Computed values

formula & symmetry & case & functional & remark & result \\
\hline
clean CoSi$_2$(111) surface with Si–Co–Si trilayer termination & - & I atom (in I3Ti; bonded to Ti, and to Co of the surface) of reacted TiI4 (split into I3Ti (on Co and Si) and I (on Co and Si)), adsorbate coverage of 0.91 per nm² & r2SCAN ΔSCF on r2SCAN+rVV10 geometries & not checked against measurements; other products may be lower & core-level I 3d5/2 binding-energy shift (relative to I bonded to Ti in gaseous titanium tetraiodide, after adding the adsorbate-free surface's work function) -1.23 eV; initial-state part of the I 3d5/2 shift (relative to I bonded to Ti in gaseous titanium tetraiodide, after adding the adsorbate-free surface's work function) 1.16 eV; final-state (screening) part of the I 3d5/2 shift (relative to I bonded to Ti in gaseous titanium tetraiodide, after adding the adsorbate-free surface's work function) -2.39 eV \\
(10$\bar{1}$0) surface of GaN, capped with one OH per top-layer Ga and one H per top-layer N, in which 2.0 OH per nm² have been replaced by F & - & lateral cell area of 0.99 nm² & r2SCAN+rVV10 & from a provisional projection & mean ICOHP per F–Ga bond, added F with 1 Ga neighbours -6.84 eV; mean BO(F–Ga) by ICOBI, added F bonded to 1 Ga 0.63 \\
alpha-quartz GeO2 & P3121 & Ce on Ge's site & HSE06 & - & d$_{NN}$(Ce–O) at q = -1 2.20 Å; distance of the Ce atom from the lattice site, charge -1 0.37 Å \\
In-Ga-Zn oxide (amorphous, 4:1:1 metal atomic ratio) & - & O atom (bonded to 3 In at 2.07 to 2.11 Å), pristine structure from quench run 7 & r2SCAN & such values missed their lab check; a learned potential made the glass & ¹⁷O NMR quadrupolar coupling parameter C_Q 3.56 MHz; η$_Q$ 0.37 \\
5-fold site on the GaF$_3$(01$\bar{1}$2) surface & - & reaction Ga* + THF(g) → Ga(THF)* at a top Ga atom (originally bonded to 5 F), lateral cell area of 2.01 nm² & RPBE//r2SCAN+rVV10 & not checked against measurements & ΔE$_{rxn}$ for the ligand-uptake step -0.55 eV \\
cyclo[CCHCHCHCH]* → cyclo[CCCHCHCH]* + H* on the Sc/Si-terminated ScSi(010) surface (axes c < a < b) & - & - & rev-vdW-DF2 & this method missed its lab check & activation energy from the adsorbed reactant 1.21 eV \\
bare Pt(111) surface & - & intact adsorbed NH3, adsorbate coverage of 0.94 per nm² & r2SCAN on r2SCAN+rVV10 geometries & - & Φ (with adsorbate) 4.71 eV \\
the aqueous cleavage of the Ti-N bond of Ti(OOH)(OH)2-NHTi(OH)3 (a cluster model of titanium nitride in peroxide) by HF with H3O⁺ & - & 3 further explicit waters, etchant at 1 mol/L, its parts already together, a path on which the metal first binds the new group & PBE0-D3(BJ)/SMD//B3LYP-D4 & this method missed its lab check; the metal has fewer neighbors than in many solids, so may react far more easily than its film; the metal may hold too few waters; ωB97M-V's barriers on metals are below measured ones; forms with a further bridge, which can be much lower, were left out & Gibbs free energy of activation ΔG‡ at 25 °C for the greatest climb from the reactants or any previously reached minimum 31.5 kJ mol⁻¹; log10 k (Eyring, per bond, k in s⁻¹, 25 °C, 1 M preassociated etchant) 7.3 \\
In-Ga-Zn oxide (amorphous, 1:3:2 metal atomic ratio) & - & O atom (bonded to 2 Ga and 2 Zn; to 2 Ga and 1 Zn without the defect; 3.80 Å from the defect) at an O vacancy (charge +2; the missing O was bonded to 2 In, 1 Ga and 1 Zn; nearest metals Zn at 2.2 Å, In at 2.3 Å, In at 2.3 Å, Ga at 2.9 Å and Ga at 3.2 Å) & LAK on r2SCAN geometries & such values missed their lab check; a learned potential made the glass & ¹⁷O NMR quadrupolar coupling parameter C_Q 1.58 MHz \\
MoO$_2$F$_2$* dissociation to MoO$_2$F* + F* on Si/Mo(110) with 10.7 Si atoms/nm² & - & simulation cell of 1.12 nm² in the surface plane & optB88-vdW//rev-vdW-DF2 & the same calculation in rev-vdW-DF2 missed its lab check on clean surfaces' barriers; the surface itself rearranges; an adsorbed state may be short-lived; no saddle, as the path falls straight to the products & ΔE$_{max}$ of the proposed path vs. adsorbed reactant 0.09 eV \\
bare wurtzite ZnO(10-10) & - & reaction AlCl3 → AlCl2* + Cl* (dissociative adsorption), periodic cell with a 1.34 nm² cross section & transition-state theory on HSE06-D3(BJ)//r2SCAN+rVV10 & r2SCAN+rVV10 missed its lab check on barriers & log_10 k(100 °C) for barrier crossing by the adsorbed reactant (k in s⁻¹) 9.3; log_10 k(200 °C) for barrier crossing by the adsorbed reactant (k in s⁻¹) 10.1; log_10 k(300 °C) for barrier crossing by the adsorbed reactant (k in s⁻¹) 10.6; log_10 k(400 °C) for barrier crossing by the adsorbed reactant (k in s⁻¹) 10.9 \\
wurtzite AlN & - & Sc$_{Al}$–Zr$_{Al}$ center, charge -1, spin 1, about Cs symmetry, nucleus: Zr with 5 N at 2.09 to 2.71 Å, part of the defect and with the most spin & r2SCAN on HSE06 geometries & not checked against measurements & e²qQ/h (⁹¹Zr) -28.0 MHz \\
hydroxylated α-cristobalite SiO$_2$(101) (single silanols, 4.9 OH/nm²) & - & reaction O-H* + Si(OMe)4 + NH3 → O-Si(OMe)3* + MeOH + NH3 (first ligand exchange), periodic cell with a 1.63 nm² cross section & HSE06-D3(BJ)//r2SCAN+rVV10 with a ωB97M-V cluster correction & r2SCAN+rVV10 missed its lab check on barriers; a lower path may exist & E$_{act}$ (adsorbed reactants → TS) 0.70 eV; transition-state energy relative to the separated reactants -1.02 eV; E$_a$,rev (from adsorbed products) 0.74 eV; maximum rise in energy from any state to a later one on the full reaction and desorption profile 1.07 eV \\
non-crystalline InGaZnO$_4$ & - & reaction Ga-O + NH3 → Ga-NH2 + H-O of one molecule with one Ga-O bond, at a representative 1.84 Å Ga–O bond, with the attacked Ga coordinated by 4 O, and the leaving O by 2 Ga and 1 Zn at 111° and 113° to that bond & PBE0-D3(BJ) on r2SCAN+rVV10 geometries & not checked against measurements; a learned potential made the glass; other bonds change too; the search is unsure in glasses with a metal & energy of the unreacted molecule adjacent to the bond vs. the isolated molecule and guest-free glass 1.08 eV \\
SiO$_2$/Si(001) (model 3) & - & Si atom (bonded to 3 Si at 2.32 to 2.36 Å; 2.1 Å from the defect's centre; 4.6 Å into the Si from the interface) at a Si vacancy (charge -2; 3.4 Å into the Si from the interface) in a stack & HSE06 ΔSCF & atoms' shifts narrowly missed their lab check; one small model of the interface; the frozen core made Si's shifts 12% too large in test molecules; not converged with the cell's size & ΔE$_B$(Si 2p) referenced to the mean E$_B$ inside the Si without the defect -1.36 eV \\
cassiterite (SnO$_2$) & - & interstitial Pd diffusion, path: the lowest for long-range travel along one line, charge +2 & r2SCAN & not checked against measurements & activation energy for migration under hydrostatic strain, volume change -1.5% 0.873 eV; activation energy for migration under hydrostatic strain, volume change +1.5% 0.878 eV; hopping barrier for (001) biaxial strain of -2% 0.920 eV; hopping barrier for (001) biaxial strain of +2% 0.821 eV; migration energy at -1% strain under uniaxial stress along [100], most favorable orientation 0.908 eV; migration energy at +1% strain under uniaxial stress along [100], most favorable orientation 0.899 eV \\
H-occupied O vacancy in amorphous In-Si oxide with In:Si = 5:1 & - & defect charge -1, Si–H bond of 1.47 Å, H to nearest O 2.34 Å & r2SCAN & a learned potential made the glass; this method's wavenumbers just missed their lab check & highest harmonic vibrational frequency of H 2240 cm⁻¹; Bader charge on H -0.75 e \\
SiCl$_3$/TaSi$_2$(10$\bar{1}$2) (Si-terminated, Si precoverage 7.9 nm⁻²) & - & simulation cell of 1.53 nm² in the surface plane & r2SCAN+rVV10//rev-vdW-DF2 & the same calculation in rev-vdW-DF2 missed its lab check on clean surfaces & E$_{form}$ (ref. HCl(g), SiH$_4$(g), H$_2$(g)) -3.13 eV; adsorption energy relative to that on the clean surface (positive = destabilized) 0.23 eV \\
Ge(001)-(2×1)-H surface & - & reaction Cl(g) + H* → HCl(g) (abstraction by a radical) at a surface Ge atom, 2.56 nm² slab cell & RPBE//r2SCAN+rVV10 & r2SCAN+rVV10 missed its lab check on barriers; no saddle was found; the barrier from the intact adsorbed state is unknown; the path is probably at a poor site & maximum uphill energy along the full pathway through desorption, from any state to any later one 0.00 eV \\
one Kr atom on free-standing monolayer 1H-MoS2 with a hole of one ring (three Mo and three S columns) & - & at its physisorption site & r2SCAN+rVV10 & - & distance from the centre plane of the sheet 0.06 Å; lateral separation from the defect centre 0.02 Å; Kr Bader charge -0.04 e; smallest separation between the guest krypton and any molybdenum atom of the host sheet 3.63 Å; largest sheet-atom displacement 0.03 Å; net spin moment 0.00 Bohr magnetons \\
gaseous Co(NH2)(iPr-amd) & - & name: amido(N,N'-diisopropylacetamidinato)cobalt & binary-encounter-Bethe (BEB) theory on G0W0 levels//ωB97X-D3(BJ) & not checked against measurements & total ionisation cross section σ$_{ion}$ for 8 eV electrons 0.0615 Å²; total ionisation cross section σ$_{ion}$ for 10 eV electrons 0.773 Å²; total ionisation cross section σ$_{ion}$ for 12 eV electrons 1.88 Å²; total ionisation cross section σ$_{ion}$ for 15 eV electrons 4.97 Å²; total ionisation cross section σ$_{ion}$ for 20 eV electrons 11.9 Å²; total ionisation cross section σ$_{ion}$ for 30 eV electrons 22.2 Å² \\
interstitial C near the polar-face SiO$_2$/4H-SiC interfaces, model 3 & - & 0.6 Å into the amorphous SiO2 from interface 2, the C face, (000-1), of 4H-SiC against SiO2, bonded to 1 C + 1 O at charge +2, bonded to 1 C + 1 H + 1 O + 1 Si at charge -2, Fermi level at the VBM of 4H-SiC, against graphite & HSE06 & one site in one model; includes a wider rearrangement of the stack; the defect moves or rebonds away from this site; not checked against measurements & formation energy of the -1 charge state 5.33 eV; formation energy of the -2 charge state 8.40 eV \\
cubic Y$_2$O$_3$ & Ia$\bar{3}$ & point defect Ge$_{Y}$, Y site with 6 O ligands, mean bond length 2.28 Å, net spin moment 0 μB when the charge is +1 and 1 μB when it is 0 & HISS & one charge is never the lowest (negative U); one vibration describes it poorly; such values missed their lab check & Huang–Rhys factor for lattice relaxation after the charge-state change 0 → +1, evaluated in charge state +1 40; 1D effective phonon energy ħΩ, charge +1, +1/0 CCD 69 meV; 1D effective phonon energy ħΩ, charge 0, +1/0 CCD 27 meV \\
post-reaction complex of the ligand exchange HfF$_4$ + Ga(CH$_3$)$_3$ → Hf(CH$_3$)F$_3$ + Ga(CH$_3$)$_2$F in the gas phase & - & singlet state & ωB97X-D3(BJ) & - & ΔS(298 K, 1 bar) relative to separated reactants -154.5 J/(mol K); length of the additional F-Ga bond between the two reactants 1.98 Å; Mayer bond order of the additional F–Ga bond between the two reactants 0.40; net charge of the first reactant fragment from Hirshfeld population analysis -0.16 e \\